Task: estimate the r2SCAN+U result for Ba$_{3}$Fe$_{2}$PtO$_{9}$ in #186 (absolute temperature 300 K).
Answer: lattice thermal conductivity (κ$_{l}$) along [100] 2.4 W/(m·K), b-direction phonon thermal conductivity k$_{ph}$ 2.4 W/(m·K) and lattice thermal conductivity along [001] 2.5 W/(m·K)

Q: What does r2SCAN+rVV10 give for CrSbSe$_{3}$ in #62 (absolute temperature 300 K)?
A: The lattice thermal conductivity (k$_{L}$) is 2.3 W/(m·K), the isotope-pure lattice thermal conductivity (LTC) is 2.4 W/(m·K), the phonon thermal conductivity for a grain size of 100 nm is 1.7 W/(m·K), the lattice contribution to the thermal diffusivity is 1.4 mm²/s, the isochoric heat capacity Cv is 1.67 MJ/(m³ K) and the specific-heat-weighted anharmonic phonon linewidth in percent of frequency is 1.5.

Task: estimate the r2SCAN+U result for pyrochlore Lu$_{2}$Mn$_{2}$O$_{7}$ (absolute temperature 600 K).
Answer: lattice thermal conductivity (k$_{L}$) 2.4 W/(m·K), isotope-pure lattice thermal conductivity (LTC) 2.4 W/(m·K), phonon thermal conductivity for a grain size of 100 nm 2.0 W/(m·K), lattice contribution to the thermal diffusivity 0.66 mm²/s, isochoric heat capacity Cv 3.55 MJ/(m³ K) and specific-heat-weighted anharmonic phonon linewidth in percent of frequency 6.7

Task: estimate the r2SCAN+rVV10 result for AgZnTe2 in I-42d (at 300 K) (remark: metallic, and in good metals electrons carry most of the heat; the lattice part leaves out scattering by electrons, so may be too high).
Answer: lattice thermal conductivity (κ$_{l}$) along [100] 1.9 W/(m·K), b-direction phonon thermal conductivity k$_{ph}$ 1.9 W/(m·K) and lattice thermal conductivity along [001] 2.1 W/(m·K)

Q: What does r2SCAN+rVV10 give for ZnIn$_{2}$Te$_{2}$Se$_{2}$ in #5 (absolute temperature 600 K)?
A: The lattice thermal conductivity (k$_{L}$) is 1.9 W/(m·K), the isotope-pure lattice thermal conductivity (LTC) is 2.0 W/(m·K), the phonon thermal conductivity for a grain size of 100 nm is 1.4 W/(m·K), the lattice contribution to the thermal diffusivity is 1.4 mm²/s, the isochoric heat capacity Cv is 1.36 MJ/(m³ K) and the specific-heat-weighted anharmonic phonon linewidth in percent of frequency is 2.7.

Task: estimate the r2SCAN+rVV10 result for Cu$_{2}$InGaTe$_{4}$ in #82 (absolute temperature 300 K).
Answer: lattice thermal conductivity (κ$_{l}$) along [100] 8.7 W/(m·K), b-direction phonon thermal conductivity k$_{ph}$ 8.7 W/(m·K) and lattice thermal conductivity along [001] 8.1 W/(m·K)

Q: What does r2SCAN give for SrCu$_{2}$O$_{2}$ in #141 (absolute temperature 300 K)?
A: The lattice thermal conductivity (κ$_{l}$) along [100] is 2.5 W/(m·K), the b-direction phonon thermal conductivity k$_{ph}$ is 2.5 W/(m·K) and the lattice thermal conductivity along [001] is 2.8 W/(m·K).

Task: estimate the r2SCAN+rVV10 result for YbIn$_{2}$Se$_{4}$ in #66 (absolute temperature 300 K).
Answer: lattice thermal conductivity (k$_{L}$) 0.88 W/(m·K), isotope-pure lattice thermal conductivity (LTC) 0.88 W/(m·K), phonon thermal conductivity for a grain size of 100 nm 0.71 W/(m·K), lattice contribution to the thermal diffusivity 0.59 mm²/s, isochoric heat capacity Cv 1.50 MJ/(m³ K) and specific-heat-weighted anharmonic phonon linewidth in percent of frequency 4.0

Task: estimate the r2SCAN result for Zn2SiO4 in I-42d (at 300 K).
Answer: lattice thermal conductivity (k$_{L}$) 11 W/(m·K), isotope-pure lattice thermal conductivity (LTC) 11 W/(m·K), phonon thermal conductivity for a grain size of 100 nm 5.8 W/(m·K), lattice contribution to the thermal diffusivity 4.1 mm²/s, isochoric heat capacity Cv 2.58 MJ/(m³ K) and specific-heat-weighted anharmonic phonon linewidth in percent of frequency 1.3

Q: What does r2SCAN+U give for Cs$_{4}$Mn$_{2}$PdF$_{12}$ in #141 (absolute temperature 300 K)?
A: The lattice thermal conductivity (κ$_{l}$) along [100] is 0.79 W/(m·K), the b-direction phonon thermal conductivity k$_{ph}$ is 0.79 W/(m·K) and the lattice thermal conductivity along [001] is 0.57 W/(m·K).

Q: What does r2SCAN give for BaRhAsO6 in P312 (at 300 K)?
A: The lattice thermal conductivity (κ$_{l}$) along [100] is 8.2 W/(m·K), the b-direction phonon thermal conductivity k$_{ph}$ is 8.2 W/(m·K) and the lattice thermal conductivity along [001] is 3.9 W/(m·K).

Q: What does r2SCAN give for Ba$_{2}$InGaO$_{5}$ in #74 (absolute temperature 300 K)?
A: The lattice thermal conductivity (κ$_{l}$) along [100] is 2.5 W/(m·K), the b-direction phonon thermal conductivity k$_{ph}$ is 1.4 W/(m·K) and the lattice thermal conductivity along [001] is 1.6 W/(m·K).

Q: What does r2SCAN+rVV10 give for MgAl$_{2}$Te$_{2}$Se$_{2}$ in #1 (absolute temperature 600 K)?
A: The lattice thermal conductivity (k$_{L}$) is 3.0 W/(m·K), the isotope-pure lattice thermal conductivity (LTC) is 3.0 W/(m·K), the phonon thermal conductivity for a grain size of 100 nm is 2.0 W/(m·K), the lattice contribution to the thermal diffusivity is 2.1 mm²/s, the isochoric heat capacity Cv is 1.41 MJ/(m³ K) and the specific-heat-weighted anharmonic phonon linewidth in percent of frequency is 2.2.

Q: What does r2SCAN+U give for Mn$_{5}$O$_{8}$ in #12 (absolute temperature 600 K)?
A: The lattice thermal conductivity (κ$_{l}$) along [100] is 5.1 W/(m·K), the b-direction phonon thermal conductivity k$_{ph}$ is 7.2 W/(m·K) and the lattice thermal conductivity along [001] is 7.6 W/(m·K).

Task: estimate the r2SCAN result for Ba$_{3}$Zn$_{5}$In$_{2}$O$_{11}$ in #216 (absolute temperature 300 K).
Answer: lattice thermal conductivity (k$_{L}$) 2.9 W/(m·K), isotope-pure lattice thermal conductivity (LTC) 3.0 W/(m·K), phonon thermal conductivity for a grain size of 100 nm 1.9 W/(m·K), lattice contribution to the thermal diffusivity 1.2 mm²/s, isochoric heat capacity Cv 2.44 MJ/(m³ K) and specific-heat-weighted anharmonic phonon linewidth in percent of frequency 2.7

Task: estimate the r2SCAN result for langasite-type Sr$_{3}$Al$_{3}$TaSi$_{2}$O$_{14}$ (absolute temperature 600 K).
Answer: lattice thermal conductivity (κ$_{l}$) along [100] 1.6 W/(m·K), b-direction phonon thermal conductivity k$_{ph}$ 1.6 W/(m·K) and lattice thermal conductivity along [001] 2.0 W/(m·K)

Q: What does r2SCAN+U give for BiNi2ScO6 in R3 (at 300 K)?
A: The lattice thermal conductivity (κ$_{l}$) along [100] is 11 W/(m·K), the b-direction phonon thermal conductivity k$_{ph}$ is 11 W/(m·K) and the lattice thermal conductivity along [001] is 11 W/(m·K).

Task: estimate the r2SCAN+rVV10 result for KLaS$_{2}$ in #166 (absolute temperature 600 K).
Answer: lattice thermal conductivity (κ$_{l}$) along [100] 2.4 W/(m·K), b-direction phonon thermal conductivity k$_{ph}$ 2.4 W/(m·K) and lattice thermal conductivity along [001] 1.1 W/(m·K)

Task: estimate the r2SCAN result for SrPdIrO$_{6}$ in #163 (absolute temperature 600 K).
Answer: lattice thermal conductivity (κ$_{l}$) along [100] 3.8 W/(m·K), b-direction phonon thermal conductivity k$_{ph}$ 3.8 W/(m·K) and lattice thermal conductivity along [001] 1.7 W/(m·K)

Task: estimate the r2SCAN result for BaCa$_{4}$Cu$_{2}$N$_{4}$ in #130 (absolute temperature 600 K).
Answer: lattice thermal conductivity (κ$_{l}$) along [100] 1.8 W/(m·K), b-direction phonon thermal conductivity k$_{ph}$ 1.8 W/(m·K) and lattice thermal conductivity along [001] 2.6 W/(m·K)

Task: estimate the r2SCAN+U result for ZnMn3O7 in R-3 (at 600 K).
Answer: lattice thermal conductivity (κ$_{l}$) along [100] 15 W/(m·K), b-direction phonon thermal conductivity k$_{ph}$ 15 W/(m·K) and lattice thermal conductivity along [001] 4.9 W/(m·K)

Task: estimate the r2SCAN result for MgAs$_{2}$O$_{4}$ in #135 (absolute temperature 300 K).
Answer: lattice thermal conductivity (κ$_{l}$) along [100] 5.0 W/(m·K), b-direction phonon thermal conductivity k$_{ph}$ 5.0 W/(m·K) and lattice thermal conductivity along [001] 11 W/(m·K)

Q: What does r2SCAN give for CdSnF$_{6}$ in #148 (absolute temperature 300 K)?
A: The lattice thermal conductivity (k$_{L}$) is 2.4 W/(m·K), the isotope-pure lattice thermal conductivity (LTC) is 2.4 W/(m·K), the phonon thermal conductivity for a grain size of 100 nm is 2.0 W/(m·K), the lattice contribution to the thermal diffusivity is 1.0 mm²/s, the isochoric heat capacity Cv is 2.34 MJ/(m³ K) and the specific-heat-weighted anharmonic phonon linewidth in percent of frequency is 5.1.

Task: estimate the r2SCAN+rVV10 result for Ba$_{3}$MnUS$_{6}$ in #167 (absolute temperature 300 K).
Answer: lattice thermal conductivity (k$_{L}$) 2.0 W/(m·K), isotope-pure lattice thermal conductivity (LTC) 2.0 W/(m·K), phonon thermal conductivity for a grain size of 100 nm 1.4 W/(m·K), lattice contribution to the thermal diffusivity 1.3 mm²/s, isochoric heat capacity Cv 1.51 MJ/(m³ K) and specific-heat-weighted anharmonic phonon linewidth in percent of frequency 2.8

Task: estimate the r2SCAN+rVV10 result for ZrNBr in #59 (absolute temperature 300 K).
Answer: lattice thermal conductivity (k$_{L}$) 7.7 W/(m·K), isotope-pure lattice thermal conductivity (LTC) 7.8 W/(m·K), phonon thermal conductivity for a grain size of 100 nm 5.6 W/(m·K), lattice contribution to the thermal diffusivity 4.8 mm²/s, isochoric heat capacity Cv 1.59 MJ/(m³ K) and specific-heat-weighted anharmonic phonon linewidth in percent of frequency 2.0

Task: estimate the r2SCAN result for BaPdRhO₆ in P312 (calculated at 300 K).
Answer: lattice thermal conductivity (κ$_{l}$) along [100] 6.8 W/(m·K), b-direction phonon thermal conductivity k$_{ph}$ 6.8 W/(m·K) and lattice thermal conductivity along [001] 2.9 W/(m·K)

Q: What does r2SCAN+U give for MgFe(CO$_{3}$)$_{2}$ in #2 (absolute temperature 600 K)?
A: The lattice thermal conductivity (k$_{L}$) is 4.7 W/(m·K), the isotope-pure lattice thermal conductivity (LTC) is 4.8 W/(m·K), the phonon thermal conductivity for a grain size of 100 nm is 4.2 W/(m·K), the lattice contribution to the thermal diffusivity is 1.3 mm²/s, the isochoric heat capacity Cv is 3.57 MJ/(m³ K) and the specific-heat-weighted anharmonic phonon linewidth in percent of frequency is 3.0.

Task: estimate the r2SCAN result for FeZr2S4 in Cm (at 300 K).
Answer: lattice thermal conductivity (k$_{L}$) 11 W/(m·K), isotope-pure lattice thermal conductivity (LTC) 11 W/(m·K), phonon thermal conductivity for a grain size of 100 nm 5.6 W/(m·K), lattice contribution to the thermal diffusivity 6.1 mm²/s, isochoric heat capacity Cv 1.86 MJ/(m³ K) and specific-heat-weighted anharmonic phonon linewidth in percent of frequency 0.97

Task: estimate the r2SCAN+U result for GaMoF$_{6}$ in #148 (absolute temperature 600 K).
Answer: lattice thermal conductivity (k$_{L}$) 4.9 W/(m·K), isotope-pure lattice thermal conductivity (LTC) 4.9 W/(m·K), phonon thermal conductivity for a grain size of 100 nm 4.1 W/(m·K), lattice contribution to the thermal diffusivity 1.6 mm²/s, isochoric heat capacity Cv 3.08 MJ/(m³ K) and specific-heat-weighted anharmonic phonon linewidth in percent of frequency 4.9

Q: What does r2SCAN give for Zn3Ti2O7 in Cmc21 (at 300 K)?
A: The lattice thermal conductivity (k$_{L}$) is 2.9 W/(m·K), the isotope-pure lattice thermal conductivity (LTC) is 2.9 W/(m·K), the phonon thermal conductivity for a grain size of 100 nm is 2.4 W/(m·K), the lattice contribution to the thermal diffusivity is 0.91 mm²/s, the isochoric heat capacity Cv is 3.19 MJ/(m³ K) and the specific-heat-weighted anharmonic phonon linewidth in percent of frequency is 4.8.

Task: estimate the r2SCAN+U result for Y$_{2}$NiB$_{4}$O$_{10}$ in #14 (absolute temperature 300 K).
Answer: lattice thermal conductivity (k$_{L}$) 12 W/(m·K), isotope-pure lattice thermal conductivity (LTC) 12 W/(m·K), phonon thermal conductivity for a grain size of 100 nm 6.8 W/(m·K), lattice contribution to the thermal diffusivity 4.5 mm²/s, isochoric heat capacity Cv 2.70 MJ/(m³ K) and specific-heat-weighted anharmonic phonon linewidth in percent of frequency 0.92

Task: estimate the r2SCAN+rVV10 result for Sr$_{2}$ZnSbP in #36 (absolute temperature 300 K).
Answer: lattice thermal conductivity (k$_{L}$) 2.2 W/(m·K), isotope-pure lattice thermal conductivity (LTC) 2.2 W/(m·K), phonon thermal conductivity for a grain size of 100 nm 1.6 W/(m·K), lattice contribution to the thermal diffusivity 1.6 mm²/s, isochoric heat capacity Cv 1.38 MJ/(m³ K) and specific-heat-weighted anharmonic phonon linewidth in percent of frequency 1.6